First-principles data

According to SevenNet-0 (machine-learned potential), rhombohedral GaNiRu$_{2}$Y$_{4}$ (R$\bar{3}$m) has a bulk modulus B of 88 GPa.

At the SevenNet-0 (machine-learned potential) level, La2Co4GeSb3 (P-4m2) shows a bulk modulus B of 112 GPa.

According to r2SCAN, tetragonal Co$_{4}$Si$_{5}$Ta (P4/mmm) has a bulk modulus B of 230 GPa.

According to PET-OMat-S (machine-learned potential), orthorhombic BiCdPbSb (I2$_{1}$2$_{1}$2$_{1}$) has a bulk modulus B of 30 GPa.

According to HSE06, tetragonal FeIr$_{2}$W (P4/mmm) has a bulk modulus B of 364 GPa.

At the PBEsol level, monoclinic Pb$_{4}$Sc$_{5}$ (C2/m) shows a bulk modulus B of 68 GPa.

According to PET-MAD-S 1.6+D3(BJ) (machine-learned potential), monoclinic ordered InSe$_{0.25}$S$_{0.75}$ (Cm) has a bulk modulus B of 31 GPa.

According to PET-OMat-S (machine-learned potential), cubic CuNb$_{4}$Te$_{8}$ (F$\bar{4}$3m) (on the lattice of V4CuTe8) has a bulk modulus B of 75 GPa.

According to MACE-MPA-0 (machine-learned potential), monoclinic EuMg$_{5}$ (C2/m) (remark: doubtful: it relaxed to a cell whose proportions differ from the given one's by over 8%) has a bulk modulus B of 29 GPa.

At the PBEsol level, HfTiCo2Ge4 (P4mm) shows a bulk modulus B of 143 GPa.

According to MACE-MPA-0 (machine-learned potential), tetragonal In$_{5}$LaSr$_{4}$ (P4/mmm) has a bulk modulus B of 28 GPa.

According to rVV10, triclinic C$_{20}$H$_{8}$I$_{2}$Mn$_{2}$O$_{8}$S$_{2}$ (P$\bar{1}$) has a bulk modulus B of 14 GPa.

At the PBEsol level, Cs2Ru4As3P (Amm2) shows a bulk modulus B of 38 GPa.

According to r2SCAN+D3(BJ), HfTi2S2Se4 (P3m1) has a bulk modulus B of 39 GPa.

According to PET-OMat-S (machine-learned potential), tetragonal Au$_{4}$Ni$_{4}$Zr (I4/mmm) has a bulk modulus B of 163 GPa.

At the MACE-MPA-0 (machine-learned potential) level, tetragonal Mn$_{2}$PtSc$_{3}$ (P4/mmm) shows a bulk modulus B of 77 GPa.

At the SevenNet-l3i5 (machine-learned potential) level, hexagonal FeSc$_{2}$V$_{3}$ (P6$_{3}$/mmc) (on the lattice of Sc2Mn3Fe) shows a bulk modulus B of 172 GPa.

According to PET-MAD-S 1.6 (machine-learned potential), tetragonal Cu$_{2}$NbTi$_{3}$ (P4/mmm) has a bulk modulus B of 124 GPa.

At the HSE06+D3(BJ) level, TaF3Br (C2/m) shows a bulk modulus B of 19 GPa.

According to PET-MAD-S 1.6 (machine-learned potential), trigonal As$_{2}$O$_{6}$Ra (P$\bar{3}$1m) has a bulk modulus B of 107 GPa.

At the PBEsol level, cubic AlFeMn$_{6}$O$_{2}$ (Fm$\bar{3}$m) shows a bulk modulus B of 92 GPa.

According to PBEsol, triclinic CoNi$_{2}$Sb$_{8}$ (P$\bar{1}$) has a bulk modulus B of 89 GPa.

At the EAM (force field) level, orthorhombic AgCo$_{2}$Cu$_{4}$Ni (Pmm2) shows a bulk modulus B of 127 GPa.

According to MACE-MPA-0 (machine-learned potential), tetragonal AlCFeSc$_{2}$ (P4/mmm) has a bulk modulus B of 107 GPa.

According to HSE06, rhombohedral LaO$_{6}$Pb$_{2}$Ta (R$\bar{3}$) has a bulk modulus B of 95 GPa.

At the PET-MAD-S 1.6 (machine-learned potential) level, LuWF6 (Fm-3m) shows a bulk modulus B of 95 GPa.

According to SevenNet-l3i5 (machine-learned potential), orthorhombic Au$_{5}$Mo (Cmmm) (remark: not the ground state) has a bulk modulus B of 140 GPa.

According to MACE-MPA-0 (machine-learned potential), trigonal AuCoPd$_{2}$Sn$_{4}$ (P$\bar{3}$m1) has a bulk modulus B of 90 GPa.

At the HSE06 level, rhombohedral CaF$_{6}$Ni (R$\bar{3}$) shows a bulk modulus B of 19 GPa.

According to PET-OMAD-S (machine-learned potential), rhombohedral ordered In$_{0.625}$Al$_{0.375}$P$_{0.5}$Sb$_{0.5}$ (R3m) has a bulk modulus B of 54 GPa.

At the MACE-MPA-0 (machine-learned potential) level, hexagonal AuMn$_{3}$V$_{2}$ (P6$_{3}$/mmc) (on the lattice of Nb2Mn3Au) shows a bulk modulus B of 64 GPa.

According to r2SCAN, tetragonal BiCa$_{2}$K$_{2}$Sb (P4mm) has a bulk modulus B of 19 GPa.